Computed values

## K2HgSnSe4 [I-42m], (001) surface, 10.4 Å film
DFT (PBEsol) results
electron affinity: 4.98 eV

## HfPd2In [P4/mmm, tetragonal], neutral hafnium on the palladium site, relative to the pure elements, supercell of 32 atoms
DFT (PBEsol) results
formation energy: 1.42 eV